First-principles data

hexagonal titanium diboride (TiB2) [P6/mmm, #191], AlB2-type, uniaxial tension along [0001], other stress components relaxed by DFT (r2SCAN) (remark: past the first instability in r2SCAN) -> shortest interatomic distance d(Ti–B) at the highest stress for pairs that were neighbours before straining 2.73 Å, length of the longest original Ti–B bond at the stress maximum 2.73 Å, minimum B–B distance at maximum stress among atoms that are neighbors in the unstrained crystal 1.71 Å, longest B–B bond length at peak stress (bonds as defined in the unstrained crystal) 1.71 Å